{"formula": "a-InGaZnO₄ cooled at a rate of 270 × 10¹² K/s", "case": "Ga atom (neighbours O at 1.79, 1.85, 1.87 and 1.89 Å; nearest metal Zn at 3.12 Å; 4.51 Å from the defect) at an O vacancy (charge +1; the missing O was bonded to 1 In, 1 Ga and 2 Zn; nearest metals Ga at 1.9 Å, In at 2.2 Å, Zn at 2.4 Å, Zn at 2.6 Å and Ga at 3.4 Å)", "xc": "r2SCAN meta-GGA", "remark": "a learned potential made the glass; this form is never the stable one in HSE06", "atomic s spin population ρ_s in the PAW sphere [electrons]": 0.003, "p-orbital spin population in the atom's PAW sphere [electrons]": 0.003, "spin-up minus spin-down d occupation in the atom's PAW sphere [electrons]": 0.001}